Computed values

Compound & Space group & Case & Method & Total spin moment per cell [μ_B] \\
\hline
Ge5SiN8 & Pm & neutral Ge vacancy (site 3 of 5), 28-atom cell & DFT-r2SCAN & 4 \\